r²SCAN gives CaAg4ZnIn2 [R-3m] a mean Bader basin volume V_Bader of Ca of 14.5 Å³, a mean Bader basin volume V_Bader of Ag of 22.3 Å³, a mean Bader basin volume V_Bader of Zn of 14.4 Å³ and a mean Bader basin volume V_Bader of In of 22.8 Å³.